crystal & symmetry & system & method & calculated band gap E_g [eV] \\
\hline
rhombohedral KO3Br & R3m & +2.4% equibiaxial strain in (0001) & DFT (PBEsol) & 3.63 \\